AlN(10-10), with one NH2 on each top Al and one H on each top N, reaction N-AlMeCl* + NH2 → N-AlCl(NH2)* + Me (ligand's substitution by a radical; following N-H* + AlMe2Cl → N-AlMeCl* + CH4; the grafted Al is bonded to one N and one NH2 of the surface), 0.93 nm² cell
functional: r2SCAN+rVV10
slab HOMO energy vs. vacuum before reaction: -5.77 eV
energy of the slab's lowest unoccupied state relative to the vacuum level before reaction: -1.59 eV
E_HOMO (slab, vs. vacuum, after reaction, any gas product removed): -5.70 eV
E_LUMO of the reacted slab vs. vacuum (any gas-phase product removed): -1.65 eV

HfC (space group Fm-3m), B migration by the interstitial mechanism, under 1 bar each of B2H6 and H2, as if the solution stayed dilute and no compound formed
functional: RPBE + harmonic transition-state theory on rescaled r2SCAN geometries and vibrations
remark: not checked against measurements
log₁₀[Φ/(atoms m⁻¹ s⁻¹)] at 100 °C: -18.2
log₁₀[Φ/(atoms m⁻¹ s⁻¹)] at 400 °C: 2.2
log₁₀[Φ/(atoms m⁻¹ s⁻¹)] at 800 °C: 11.8

the reaction CH3CH(CH3)NH2* → CH3CH(CH3)NH* + H* on Ni/Si-terminated NiSi(010) (axes b < a < c)
functional: r2SCAN+rVV10//rev-vdW-DF2
remark: not checked against measurements
ΔE of reaction with adsorbates at infinite separation: -0.39 eV

O vacancy near the o-Hf0.5Zr0.5O2(100)/a-Al2O3 interface, 0.8 Å into the orthorhombic Hf0.5Zr0.5O2 from interface 1, total charge +1, reaction: H in the O vacancy → the vacancy + H on a nearby anion
functional: r²SCAN
remark: one path at one site in one model; a higher saddle may be missing; the products have a lower arrangement; only H's modes are counted; not checked against measurements
forward-barrier shift from zero-point motion with hydrogen: 0.062 eV
zero-point correction to the forward migration or reaction barrier for ²H: 0.044 eV
zero-point correction to the reverse barrier with hydrogen: -0.015 eV
ΔZPE‡_rev (D): -0.011 eV
ΔE_ZPE (reaction, H): 0.077 eV
difference in zero-point energy between products and reactants, with deuterium: 0.054 eV

orthorhombic ZrO2 (space group Pca21), polar o-phase (b < c < a setting), uniaxial tensile stress along [010], lateral stresses relaxed
functional: GGA-PBEsol
true tensile stress at 1% strain: 3.01 GPa
true tensile stress at 2.5% strain: 7.69 GPa
true tensile stress at 5% strain: 15.6 GPa
true tensile stress at 7.5% strain: 23.3 GPa
true tensile stress at 10% strain: 30.0 GPa
true tensile stress at 12.5% strain: 35.1 GPa

nitrogen vacancy near the Al2SiO5/GaN(0001) interface, 4.1 Å into the GaN from interface 1 (Ga-face (0001) GaN against Al2SiO5), site bonded to 4 Ga
functional: r²SCAN
remark: one site in one model; the same calculation in HSE06 missed its lab check
+1/0 CTL relative to the GaN VBM: 2.28 eV

rutile SnO2, platinum diffusing interstitially, path: the lowest for long-range travel along one line, charge +2
functional: r²SCAN
remark: not checked against measurements
ΔP_min, lowest principal value of the transition-state elastic dipole tensor less the orientational average of the ground-state one (P > 0 for expansion): -2.7 eV
middle eigenvalue of ΔP = P_saddle − ⟨P_ground state⟩, with ⟨ ⟩ the average over orientations (positive for lattice expansion): 0.1 eV
highest principal value of the activation elastic dipole tensor (saddle point minus orientation-averaged ground state, positive for expansion): 0.1 eV

gas-phase dissociative electron attachment e⁻ + FeCpCl → FeCl + Cp⁻
functional: CCSD(T)//ωB97X-D3(BJ)
remark: not checked against measurements; a ground state's spin is unsure
minimum energy thermochemically required for the reaction at 0 K: 2.21 eV

ordered Hf0.5Zr0.5O2 (space group Pc), scandium–nitrogen complex (Sc_Hf–N_O), polar orthorhombic phase, Hf and Zr in alternate (001) planes, charge +3, spin 1/2, on the O site with 2 Hf and 1 Zr at a mean 2.11 Å, about C1 symmetry, nucleus: Hf with 6 O at 2.05 to 2.23 Å and 1 N at 2.30 Å, 2.3 Å from the atom with the most spin
functional: HSE
remark: the isotropic part lacks core polarization
¹⁷⁷Hf principal hyperfine coupling constant (smallest in magnitude): -6.91 MHz
¹⁷⁷Hf A-tensor eigenvalue of intermediate magnitude: -8.75 MHz
principal component of A(¹⁷⁷Hf) with the largest absolute value: -9.81 MHz

Ga-Zn-O in the amorphous phase (Ga:Zn at. ratio 2:1), O atom (neighbours Ga at 1.80 Å (which has 4 O), Ga at 1.85 Å (4 O), Zn at 2.00 Å (4 O); 3.36 Å from the defect) at an O vacancy (charge +2; the missing O was bonded to 2 Ga and 1 Zn; nearest metals Zn at 2.6 Å, Ga at 2.9 Å, Ga at 3.0 Å, Ga at 3.1 Å and Ga at 3.2 Å), broadened by 1 eV, energy scale aligned to the experimental peak of ZnO
functional: r2SCAN with half a core hole
remark: not checked against measurements; a learned potential made the glass
O K-edge XAS peak cross-section (1st of 2 peaks): 1.19 Mb
absolute height of the 2nd of 2 peaks in the oxygen K-edge absorption spectrum: 0.89 Mb

intergranular diffusion of Bi along the Σ5 (210)[001] symmetrical tilt boundary in fcc Ir
functional: GGA-PBEsol
remark: the same calculation in r2SCAN missed its lab check
segregation energy relative to the most stable site in bulk Ir (negative = favourable): -2.46 eV

α-cristobalite SiO2(101) with a single-silanol density of 4.9 nm⁻², reaction O-H* + AlH3(NMe3) → O-AlH2(NMe3)* + H2 (first ligand exchange), slab area 1.63 nm² per cell
functional: HSE06-D3(BJ)//r2SCAN+rVV10 with a CCSD(T) cluster correction
remark: not checked against measurements
adsorption energy prior to reaction (negative values indicate binding): -0.77 eV
ΔE_rxn (separated reactants → separated products): -2.08 eV
reaction energy ΔEr before product desorption, referenced to the separated reactants: -2.16 eV
volatile by-product desorption energy: 0.07 eV

In-Zn-O in the amorphous phase (In:Zn at. ratio 1:3), O atom (bonded to 3 In and 2 Zn; to 3 In and 1 Zn without the defect; 3.08 Å from the defect) at interstitial H (charge -1; as a hydroxyl; nearest metals In at 2.6 Å, Zn at 2.7 Å, In at 2.7 Å, Zn at 2.9 Å and Zn at 2.9 Å)
functional: r²SCAN
remark: not checked against measurements; a learned potential made the glass; it may ionize in a larger cell; metals trap two of the electrons, and in HSE06 such forms are almost never as stable as charge +1; includes a lasting rearrangement of the glass; without the cell's charged background, about 0.2 eV higher per unit of positive charge; with the core hole its sign may differ
O 1s binding energy shift without final-state effects, relative to the O average in the defect-free film: -0.38 eV
O 1s BE shift (initial state only, same atom, defective minus pristine): -0.02 eV

amorphous LaAlO3, reaction Al-O + NH3 → Al-NH2 + H-O of one molecule with one Al-O bond, at one 1.79 Å bond picked as typical, with the attacked Al bonded to 4 O, and the leaving O to 2 Al and 1 La at angles of 93° and 126° to the bond
functional: r2SCAN on r2SCAN+rVV10 geometries
remark: the same calculation in r2SCAN+rVV10 missed its lab check on reaction energies; a learned potential made the glass; other bonds change too; the search is unsure in glasses with a metal; the attacked bond doesn't fully break; includes a lasting rearrangement of the glass
E(product) − E(empty glass) − E(free molecule): 1.47 eV

α-quartz GeO2 (space group P3121), interstitial H next to interstitial H, charge 0, C2 symmetry, atom: the other of the defect's two H, with 1 H as neighbours
functional: r²SCAN
Einstein frequency along the stiffest axis (all other atoms fixed): 3166 cm-1
Einstein wavenumber along the intermediate principal axis (all other atoms fixed): 735 cm-1
Einstein wavenumber along the softest principal axis (all other atoms fixed): 528 cm-1

Bi3 cluster adsorbed on clean RuO2(110), most stable configuration found, no reaction with the surface
functional: GGA-PBEsol
remark: the same calculation in r2SCAN+rVV10 missed its lab check; the slab's magnetism may be an artefact
energy gain per atom on clustering of isolated adatoms (positive if clustering is favourable): 0.49 eV
energy released per atom on forming the adsorbed cluster from free gas-phase atoms (positive if exothermic): 3.22 eV

Al(N(CH3)2)2(Me-amd) adsorbed on Al-terminated Ni2Al3(10-11), Me-amd: N,N'-dimethylacetamidinate
functional: detailed balance with unit sticking on rev-vdW-DF2
remark: this method missed its lab check on binding energies
log10 of the desorption rate constant in s⁻¹ at 200 °C: -10.4
log10 of the desorption rate constant in s⁻¹ at 300 °C: -4.6
log10 of the desorption rate constant in s⁻¹ at 400 °C: -0.5

Cu substituting for Co at the coincidence interface of Si-terminated CoSi2(111) with bcc Ta(110), Γ = 1/1.22 atoms/nm², 5:8 interface supercell, twisted by 24.7°, Ta lattice strained 0.5% and -1.5%
functional: RPBE
remark: the same calculation in r2SCAN missed its lab check; an idealized interface, with no sites tried inside the Ta; the conductor would break within itself first
change in Griffith work of interfacial separation per solute atom (Rice-Wang, negative if embrittling), solute on the tantalum fracture surface: 0.22 eV

hydroxylated monoclinic HfO2 (-111) facet with 2.3 terminal OH and 2.3 μ-OH groups per nm², N atom (bonded to 2 C and Sn; N-C 1.44 to 1.45 Å, N-Sn 2.07 Å) of intact adsorbed Sn(NMe2)4, adsorbed at a surface density of 0.76 × 10¹⁴ per cm²
functional: r2SCAN+rVV10
remark: at best metastable, as a reacted form is lower
Δz above the uppermost heavy atom of the adsorbate-free surface: 3.1 Å

Ga-Zn-O in the amorphous phase (Ga:Zn at. ratio 1:2), O atom (bonded to 1 Ga and 3 Zn; 2.77 Å from the defect) at an O vacancy holding one H (charge -1; as H on metal; the missing O was bonded to 1 Ga and 2 Zn; nearest metals Zn at 1.5 Å, Ga at 1.6 Å, Zn at 1.9 Å, Ga at 3.2 Å and Zn at 3.2 Å)
functional: r²SCAN
remark: not checked against measurements; a learned potential made the glass; metals trap two of the electrons, and in HSE06 such forms are almost never as stable as charge +1; without the cell's charged background, about 0.2 eV higher per unit of positive charge; with the core hole its sign may differ
O 1s binding energy shift without final-state effects, relative to the O average in the defect-free film: 0.02 eV
O 1s BE shift (initial state only, same atom, defective minus pristine): -0.07 eV

the gas-phase ligand exchange SiH2ClCH3 + BH3 → SiH3Cl + BH2CH3
functional: r2SCAN-D4//ωB97X-D3(BJ)
remark: not checked against measurements
enthalpy barrier at 298 K with respect to the free reactants on the singlet potential energy surface: 35.7 kJ/mol

In-Ga-O in the amorphous phase (In:Ga at. ratio 2:1), In atom (bonded to 5 O; 3.90 Å from the defect) at an O vacancy (charge 0; the missing O was bonded to 2 In and 1 Ga; nearest metals In at 1.7 Å, Ga at 1.9 Å, In at 2.4 Å, In at 3.4 Å and In at 3.4 Å)
functional: HSE06 on r2SCAN geometries
remark: such values missed their lab check, which had only other elements; a learned potential made the glass; it may ionize in a larger cell
¹¹⁵In nuclear quadrupole coupling constant (C_Q): 378 MHz

CdTe, vacancy–phosphorus complex (v_Cd–P_Te), charge -2, C3v symmetry, local vibrational mode: the 2nd highest of 2
functional: RPBE at r2SCAN's lattice
remark: may lie within the host's longitudinal optical band
vibrational wavenumber in the harmonic approximation using a cell with 64 sites and a single k point: 167 cm-1

4H-SiC(0001), with one H on each top Si atom, C atom (in C6H18HfN3; bonded to 3 H and N; one of 6 alike) of the adsorbed product of the step Si-H* + Hf(NMe2)4 → Si-Hf(NMe2)3* + HNMe2, coverage 1.02 per nm²
functional: HSE06 ΔSCF on r2SCAN+rVV10 geometries
remark: not checked against measurements; the product may have lower forms
core-level C 1s binding-energy shift relative to C bonded to 3 H and N in gaseous Hf(NMe2)4, a mean over 8 such atoms: 0.01 eV

tetragonal WSi2 (space group I4/mmm), Si_W-V_W pair
functional: RPBE
remark: the same calculation in r2SCAN missed its lab check on diffusion in compounds; a lower path may exist; may not be converged with the cell's size
activation energy for diffusion in the basal plane (formation + migration), stoichiometric crystal at 300 °C: 9.36 eV
activation energy for diffusion along c (formation + migration), stoichiometric crystal at 300 °C: 11.26 eV

β-Si3N4(0001) with NH2 and NH coverages of 6.0 and 6.0 nm⁻², band of the antisymmetric N-H stretch of weakly hydrogen-bonded NH2 bonded to Si (5 modes per cell) at the reacting site before the step N-MoF5* + NH3 → N-MoF4(NH2)* + HF (earlier: MoF6 binds at N-H and loses F as HF; one surface proton had also moved), supercell cross-section 1.5 nm²
functional: GGA-PBEsol
remark: not checked against measurements; rough, from few k-points
total in-plane IR intensity per cell (both components added): 480 km/mol

In-Zn-O in the amorphous phase (In:Zn at. ratio 1:5), Zn atom (bonded to 4 O; 3.05 Å from the defect) at an O vacancy holding one H (charge -1; as H on metal; the missing O was bonded to 1 In and 3 Zn; nearest metals Zn at 1.8 Å, Zn at 2.0 Å, Zn at 2.2 Å, In at 2.7 Å and Zn at 3.0 Å)
functional: r²SCAN
remark: not checked against measurements; a learned potential made the glass; it may ionize in a larger cell; metals trap two of the electrons, and in HSE06 such forms are almost never as stable as charge +1; includes a lasting rearrangement of the glass; without the cell's charged background, about 0.2 eV higher per unit of positive charge; with the core hole its sign may differ
Zn 1s binding energy shift without final-state effects, relative to the Zn average in the defect-free film: 0.51 eV
Zn 1s BE shift (initial state only, same atom, defective minus pristine): 0.26 eV

monoclinic Al7BN8 (space group Cm), tantalum in an interstitial position, ordered alloy
functional: HSE
distance between Ta and its nearest neighbor N in the +5 charge state: 1.85 Å
distance between Ta and its nearest neighbor B in the 0 charge state: 1.94 Å
distance between Ta and its nearest neighbor B in the -1 charge state: 1.91 Å
distance between Ta and its nearest neighbor B in the -2 charge state: 1.95 Å

A-type La2O3, iron at the lanthanum position, charge 0, spin 5/2, about C3v symmetry, nucleus: La with 7 O at 2.33 to 2.74 Å, 3.36 Å from the atom with the most spin, mean of 3 alike
functional: r2SCAN on HSE06 geometries
remark: hardly checked against measurements for such a metal; the isotropic part lacks core polarization
isotropic hyperfine constant a_iso of ¹³⁹La: 6.54 MHz
lanthanum-139 axial hyperfine parameter b (with A∥ = a + 2b): 0.80 MHz

Si, bismuth–bismuth complex (Bi_Si–Bi_Si), spin-polarized, total moment 1 μB at charge state +1 and 0 μB at charge state 0
functional: HISS
remark: one charge is never the lowest (negative U); it has rearranged away from the named sites; the pair isn't bound at some charges; one vibration describes it poorly; from an extrapolated curve; such values missed their lab check
Huang–Rhys factor in charge state 0, starting from the geometry of charge state +1: 42

O-site C near the a-Al2O3/a-InGa3Zn2O8 interface, 1.0 Å from interface 1 on the amorphous InGa3Zn2O8 side
functional: HISS
remark: one site in one model; a metastable level in HSE06; the glass itself may hold the carrier; includes a wider rearrangement of the stack; the same calculation in HSE06 missed its lab check
(+3/+2) charge transition level above the VBM of amorphous InGa3Zn2O8: 3.50 eV
(+2/+1) charge transition level above the VBM of amorphous InGa3Zn2O8: 3.37 eV
(+1/0) charge transition level above the VBM of amorphous InGa3Zn2O8: 3.51 eV

Ir in place of one Al atom 4.1 Å below the Al/Co-terminated CoAl(110) surface
functional: BEEF-vdW on rescaled rev-vdW-DF2 geometries
remark: the same calculation in rev-vdW-DF2 missed its lab check on pure metals
energy to replace one aluminum atom with iridium using the elemental solids as reservoirs: 2.30 eV